DFT results

tetragonal Ca5Pd4Ag in P4/mmm / PET-OMAD-S (machine-learned potential) / volume 21 Å³/atom
tetragonal SrSnS2F in P4/nmm / DFT-PBEsol / bulk modulus 58 GPa
monoclinic Hf3Zr4TiN8 in Cm, neutral V_Hf center (site 3 of 3), pure-element reservoirs, 48-atom supercell / r2SCAN+SOC (remark: doubtful: it includes the strain energy of another functional's geometry) / formation energy 2.0 eV
CBiO3, ultrathin sheet / DFT-PBEsol / electron affinity 3.1 eV
cubic indium metal (In) in P4132, (001) slab, slab thickness = 6.0 Å / r2SCAN+rVV10 / work function 4.1 eV; vs experiment: In (tetragonal, I4/mmm): work function = 4.12 eV
tetragonal CuInSn2 in P4/mmm, neutral V_In center, supercell size: 32 atoms / MGGAC / density of states within about 0.4 eV of the Fermi level 0.391 states/eV per atom
monoclinic SnGeSTe in Pm, ultrathin sheet, 1 monolayer / hybrid DFT (HSE06) / calculated band gap 0.7 eV
monoclinic Li4ScIn3Te8 in C2/m / hybrid DFT (HSE06) / energy of mixing from LiScTe2 and LiInTe2 in the Pnnm structure 8.937 meV/atom
hexagonal chromium diboride (CrB2) in P63/mmc, neutral V_Cr center, supercell size: 48 atoms / hybrid DFT (HSE06) / density of states within about 0.4 eV of the Fermi level 0.205 states/eV per atom
rhombohedral RbLaS2 in R-3m, (11-20) slab, slab thickness = 8.5 Å / DFT (r2SCAN) / calculated smallest direct gap 2.943 eV
CaPtIn5 in P4/mmm, Cd substituting for In (11-fold site), 1 in 20 / r2SCAN+SOC (remark: doubtful: it includes the strain energy of another functional's geometry) / substitution energy 0.1 eV
tetragonal Ti6ZnGa in P4/mmm, neutral Zn_Ti center (next to 4 Ga and 8 Ti), supercell size: 32 atoms / DFT (r2SCAN) / mean outward shift of the defect site's first shell of neighbours -0.017 Å / largest shift of a host atom 0.032 Å
monoclinic Lu4Te2SeS in P2/m / PET-OMAD-S (machine-learned potential) / volume 24 Å³/atom
cubic CaLaCo4 in F-43m, neutral Ca_La center, supercell size: 24 atoms / r2SCAN-L / density of states within about 0.4 eV of the Fermi level 1.036 states/eV per atom / spin polarisation near the Fermi level -60.81 % / net spin moment of the cell 18.67 μB / largest spin moment on one atom 1.475 μB
orthorhombic Sc3Pt2Al in Immm / HISS+SOC / density of states within about 0.2 eV of the Fermi level 0.425 states/eV per atom
monoclinic Ge11Si5 in Cm, neutral V_Si center (site 3 of 5), supercell size: 48 atoms / r2SCAN+rVV10 / calculated gap between filled and empty levels 0.000 eV